Calculated properties

At the r²SCAN-D4/SMD//B3LYP-D4 level, the aqueous cleavage of the Si-N bond of Si(NHSiH3)2F-NHSiH3 (a cluster model of silicon nitride) by H3PO4 (3 further explicit waters, etchant at 1 mol/L, associative path) (remark: this method missed its lab check) shows a Gibbs energy of the third transition state relative to the separated reactants (Si-N breaks, 25 °C) of 3.4 kJ/mol and a Gibbs energy of the product complex relative to the separated reactants (25 °C) of -38.2 kJ/mol. At the ωB97M-V/SMD//B3LYP-D4 level, the aqueous cleavage of the Si-Si bond of Si(OH)2F-SiH3 (a cluster model of silicon) by F⁻ (3 further explicit waters, etchant at 1 mol/L, associative path) (remark: this method missed its lab check; in ωB97M-V/SMD it lies below a neighboring minimum, so is no barrier from that side) shows a Gibbs energy of the third transition state relative to the separated reactants (H transfer, 25 °C) of 26.3 kJ/mol. According to ωB97M-V/C-PCM//B3LYP-D4, the aqueous cleavage of the Si-N bond of SiH3-NHSiH3 (a cluster model of hydrogen-rich nitride or polysilazane) by water (3 further explicit waters, in pure water, associative path) (remark: this method missed its lab check; a structure keeps a stray imaginary mode) has a Gibbs energy of the third transition state relative to the separated reactants (Si-N breaks and Si-O breaks, 25 °C) of 91.8 kJ/mol. At the PBE0-D3(BJ)/SMD//B3LYP-D4 level, the HF-aided reaction of Si(NHSiH3)2F-NHSiH3 (SiN cluster model) with liquid water to break the Si-N bond (1 M etchant, 3 more waters treated explicitly, associative channel) (remark: this method missed its lab check) shows a Gibbs energy of the third transition state relative to the separated reactants (Si-N breaks, 25 °C) of 35.0 kJ/mol and a Gibbs energy of the product complex relative to the separated reactants (25 °C) of -13.2 kJ/mol. According to PBE0-D3(BJ)/SMD//B3LYP-D4, the aqueous cleavage of the Si-O bond of Si(OPO(OH)2)(OSiH3)2-OSiH3 (a cluster model of SiO2) by water (helped by H3PO4) (1 M etchant, 3 more waters treated explicitly, associative channel) (remark: this method missed its lab check; in ωB97M-V/SMD it lies below a neighboring minimum, so is no barrier from that side) has a Gibbs energy of the third transition state relative to the separated reactants (Si-O breaks, 25 °C) of 32.6 kJ/mol. According to ωB97M-V/C-PCM//B3LYP-D4, HF2⁻ attack with Si–N bond breaking at the Si(OH)2-NH site of a Si(OH)2NH(SiH2NH)3 ring cluster representing silicon nitride in aqueous medium (1 M etchant, 3 more waters treated explicitly, associative channel) (remark: this method missed its lab check; in ωB97M-V/SMD it lies below a neighboring minimum, so is no barrier from that side) has a Gibbs energy of the third transition state relative to the separated reactants (Si-N breaks, 25 °C) of 22.3 kJ/mol. At the PBE0-D3(BJ)/SMD//B3LYP-D4 level, the wet-etch reaction in which aqueous HF2⁻ breaks the Si-Si bond of silicon modeled as a Si(SiH3)2(OH)-SiH3 cluster (1 M etchant, 2 more waters treated explicitly, associative channel) (remark: this method missed its lab check; in ωB97M-V/SMD it lies below a neighboring minimum, so is no barrier from that side) shows a Gibbs energy of the third transition state relative to the separated reactants (H transfer, 25 °C) of 64.9 kJ/mol. According to r²SCAN-D4/SMD//B3LYP-D4, the aqueous cleavage of the Ge-Si bond of Ge(OSiH3)2(SiH3)-SiH3 (a cluster model of SiGe under its native oxide) by F⁻ (3 further explicit waters, etchant at 1 mol/L, associative path) (remark: this method missed its lab check; in ωB97M-V/SMD it lies below a neighboring minimum, so is no barrier from that side) has a Gibbs energy of the third transition state relative to the separated reactants (H transfer, 25 °C) of 109.5 kJ/mol. At the ωB97M-V/SMD//B3LYP-D4 level, Si–N bond scission by aqueous HF/HCl in the SiN_x model cluster Si(NH2)3-N(SiH3)2 (reactants plus 3 explicit H2O, preformed etchant complex conc. 1 M, associative mechanism) (remark: this method missed its lab check; in ωB97M-V/SMD it lies below a neighboring minimum, so is no barrier from that side) shows a Gibbs energy of the third transition state relative to the separated reactants (H transfer, 25 °C) of -78.2 kJ/mol. According to ωB97M-V/C-PCM//B3LYP-D4, Si-Si cleavage by HF2⁻(aq) in silicon modeled as the SiH3-SiH3 cluster (1 M etchant, 3 more waters treated explicitly, associative channel) (remark: this method missed its lab check; in ωB97M-V/SMD it lies below a neighboring minimum, so is no barrier from that side) has a Gibbs energy of the third transition state relative to the separated reactants (Si-F forms and H transfer, 25 °C) of 89.8 kJ/mol and a Gibbs energy of the fourth transition state relative to the separated reactants (2 H transfers, 25 °C) of 87.4 kJ/mol. At the ωB97M-V/C-PCM//B3LYP-D4 level, the aqueous cleavage of the Ge-H bond of GeH(GeH3)2-H (a cluster model of germanium) by water (helped by ethylenediamine) (1 M etchant, 3 more waters treated explicitly, associative channel) (remark: this method missed its lab check; in ωB97M-V/SMD it lies below a neighboring minimum, so is no barrier from that side) shows a Gibbs energy of the third transition state relative to the separated reactants (H transfer, 25 °C) of 147.0 kJ/mol. At the ωB97M-V/C-PCM//B3LYP-D4 level, the oxidation of the germanium model compound GeF3–GeH3 at its Ge–Ge bond with AcOOH in water (stepwise oxidation mechanism, 3 additional explicit waters, etchant concentration 1 mol/L) (remark: this method missed its lab check; no saddle was found, so a constrained structure stands in for it) shows a Gibbs energy of the third transition state relative to the separated reactants (Ge-O forms, 25 °C) of 25.4 kJ/mol. At the ωB97M-V/C-PCM//B3LYP-D4 level, hydrolytic Si–O scission in aqueous acid (H3O⁺) of the SiF3-OGe(OH)3 cluster representing the oxide of SiGe (1 M etchant, 3 more waters treated explicitly, associative channel) (remark: this method missed its lab check; in ωB97M-V/SMD it lies below a neighboring minimum, so is no barrier from that side; probably too high, as the hydronium must stay beside the bond) shows a Gibbs energy of the third transition state relative to the separated reactants (H transfer, 25 °C) of 63.9 kJ/mol. According to ωB97M-V/SMD//B3LYP-D4, the aqueous cleavage of the Si-O bond of SiF2-O in the ring SiF2O(SiH2O)3 (a cluster model of SiO2) by HF2⁻ (1 M etchant, 3 more waters treated explicitly, associative channel) (remark: this method missed its lab check; in ωB97M-V/SMD it lies below a neighboring minimum, so is no barrier from that side) has a Gibbs energy of the third transition state relative to the separated reactants (H transfer, 25 °C) of -17.7 kJ/mol. At the DLPNO-CCSD(T)/CBS//B3LYP-D4 plus ωB97M-V/SMD solvation level, the aqueous cleavage of the Si-H bond of SiH(GeH3)2-H (a cluster model of SiGe) by OH⁻ (3 further explicit waters, etchant at 1 mol/L, associative path) (remark: this method missed its lab check; in ωB97M-V/SMD it lies below a neighboring minimum, so is no barrier from that side) shows a Gibbs energy of the third transition state relative to the separated reactants (H transfer, 25 °C) of 63.6 kJ/mol. According to PBE0-D3(BJ)/SMD//B3LYP-D4, the aqueous cleavage of the Si-Sn bond of SiF3-SnH3 (a cluster model of SiGeSn) by HF (3 further explicit waters, etchant at 1 mol/L, associative path) (remark: this method missed its lab check; no saddle was found, so a constrained structure stands in for it) has a Gibbs energy of the third transition state relative to the separated reactants (Si-O forms and H transfer, 25 °C) of 49.5 kJ/mol. According to PBE0-D3(BJ)/SMD//B3LYP-D4, the aqueous cleavage of the Si-Si bond of Si(OSiH3)(SiH3)2-SiH3 (a cluster model of silicon under its native oxide) by water (associative pathway in pure water, 3 extra explicit H2O) (remark: this method missed its lab check; in ωB97M-V/SMD it lies below a neighboring minimum, so is no barrier from that side) has a Gibbs energy of the third transition state relative to the separated reactants (3 H transfers, 25 °C) of 93.6 kJ/mol. At the PBE0-D3(BJ)/SMD//B3LYP-D4 level, HF-mediated Ge–O bond scission in the GeO2 model cluster GeCl2(OH)-OGeH3 in water (1 M etchant, 3 more waters treated explicitly, associative channel) (remark: this method missed its lab check; the vibrations don't confirm a saddle) shows a Gibbs energy of the third transition state relative to the separated reactants (Ge-O breaks, 25 °C) of 41.6 kJ/mol. At the LC-ωPBE-D3(BJ)/SMD//B3LYP-D4 level, the reaction of the F⁻ anion with the silicon nitride model compound Si(OH)3-N(SiH3)2 to break the Si–N bond under aqueous conditions (1 M etchant, 3 more waters treated explicitly, associative channel) (remark: this method missed its lab check; in ωB97M-V/SMD it lies below a neighboring minimum, so is no barrier from that side) shows a Gibbs energy of the third transition state relative to the separated reactants (Si-N breaks and H transfer, 25 °C) of 82.9 kJ/mol. At the r²SCAN-D4/SMD//B3LYP-D4 level, the aqueous cleavage of the Si-O bond of Si(CH=CH2)(OH)2-OSiH3 (a cluster model of a low-k film or a silane's monolayer) by H3PO4 (1 M etchant, 3 more waters treated explicitly, associative channel) (remark: this method missed its lab check; in ωB97M-V/SMD it lies below a neighboring minimum, so is no barrier from that side) shows a Gibbs energy of the third transition state relative to the separated reactants (Si-O breaks, 25 °C) of 64.1 kJ/mol. At the DLPNO-CCSD(T)/CBS//B3LYP-D4 plus ωB97M-V/SMD solvation level, the aqueous cleavage of the Si-F bond of Si(OSiH3)3-F (a cluster model of fluorinated SiO2) by water (associative pathway in pure water, 3 extra explicit H2O) (remark: this method missed its lab check; in ωB97M-V/SMD it lies below a neighboring minimum, so is no barrier from that side) shows a Gibbs energy of the third transition state relative to the separated reactants (H transfer, 25 °C) of 71.1 kJ/mol. According to LC-ωPBE-D3(BJ)/SMD//B3LYP-D4, the reaction Si(OH)3-OSn(OH)3 + H2O assisted by H3PO4 (aqueous Si–O cleavage, Sn silicate cluster model) (1 M etchant, 3 more waters treated explicitly, associative channel) (remark: this method missed its lab check; in ωB97M-V/SMD it lies below a neighboring minimum, so is no barrier from that side; includes the metal's uptake of water; the metal may hold too few waters; forms with a further bridge, which can be much lower, were left out) has a Gibbs energy of the third transition state relative to the separated reactants (H transfer, 25 °C) of 6.4 kJ/mol. At the PBE0-D3(BJ)/SMD//B3LYP-D4 level, HBr-mediated Ga–P bond scission in the GaP model cluster GaCl2(H2O)-PH2 in water (pathway with the new ligand coordinating to the metal first, 3 additional explicit waters, preformed etchant complex at 1 mol/L) (remark: this method missed its lab check; in ωB97M-V/SMD it lies below a neighboring minimum, so is no barrier from that side; includes the metal's uptake of water; the metal may hold too few waters) shows a Gibbs energy of the third transition state relative to the separated reactants (Ga-P breaks, 25 °C) of -6.6 kJ/mol. At the ωB97M-V/SMD//B3LYP-D4 level, the aqueous cleavage of the Si-O bond of SiF3-OSO2OH (a cluster model of SiO2 in sulfuric acid) by water (helped by H3PO4) (1 M etchant, 3 more waters treated explicitly, associative channel) (remark: this method missed its lab check; in ωB97M-V/SMD it lies below a neighboring minimum, so is no barrier from that side) shows a Gibbs energy of the third transition state relative to the separated reactants (H transfer, 25 °C) of -53.5 kJ/mol.